Simulation summary

LaCuI4 (No. 125) by r2SCAN+D4 → calculated band gap Eg 2.33 eV
Ag16Cd7Mn2Sn7Te24S6I2 (No. 8) by r2SCAN+rVV10 → volume 31.3 Å³/atom
Ga2Ge2O7 (P-1) by r2SCAN → bulk modulus 223 GPa
Cs15KLi16Co7O28(CO4) (No. 1) by r2SCAN+U → crystal density 4.41 g cm⁻³, signed distance to the hull of all other phases (positive above) 34 meV per atom
In4SbAsP2 (No. 5) by r2SCAN+rVV10 → shear modulus μ 29 GPa, modulus of elasticity in tension 76 GPa
MoSeS (P-6m2), temperature: 300, doping: 20 by r2SCAN with spin-orbit coupling → conductivity effective mass at an electron concentration of 10²⁰ cm⁻³ and 300 K 0.65 m0, maximum n-type power factor at room temperature (τ = 10 fs) 8.4 μW/(cm K²), maximum n-type power factor along the best axis at room temperature (τ = 10 fs) 12.6 μW/(cm K²), hole conductivity effective mass m*c (p = 10²⁰ cm⁻³, T = 300 K) 1.07 m0, peak thermoelectric power factor (PF) for holes at room temperature with a constant relaxation time of 10 fs 6.5 μW/(cm K²), p-type PF_max (best axis, 300 K, τ = 10 fs) 8.5 μW/(cm K²)
Fe3NiP3 (No. 62) by r2SCAN → shear modulus μ 91 GPa, modulus of elasticity in tension 231 GPa
Ti8Ru13Ge7 (No. 160) by r2SCAN (remark: the magnetic order is undecided) → magnetic moment 0.08 Bohr magnetons per atom
Al2Te3 (No. 122) by r2SCAN → volume 69.9 Å³/atom
BiAl2S4 (No. 126) by r2SCAN → magnetic moment 0.00 Bohr magnetons per atom
Ba2PbTiO6 (R-3m) by r2SCAN → bulk modulus 149 GPa
(001) Zn5Ga16Ge3As24 surface (No. 3), slab: large by r2SCAN → energy of hydrogen adsorption with the regularized-restored SCAN (r²SCAN) functional -0.68 eV, energy of oxygen adsorption with the regularized-restored SCAN (r²SCAN) functional 0.90 eV, r2SCAN-calculated ΔΔE_ads(H − O) -1.58 eV
CsBiTe2 (No. 166) by HSE06 with spin-orbit coupling → minimum direct gap minus fundamental gap from HSE06 with spin-orbit coupling 0.14 eV, HSE06 band gap reduction due to spin-orbit coupling 0.81 eV
Cs2Ga7Te (No. 186) by r2SCAN+rVV10 → volume 28.6 Å³/atom
(11-1) SrNdAlGeO6 surface (No. 11) by r2SCAN (remark: 4f levels left out) → ionisation energy 5.63 eV
Sc2ZrC2 (No. 166) by r2SCAN+rVV10 (remark: the magnetic order is undecided) → magnetic moment 0.05 Bohr magnetons per atom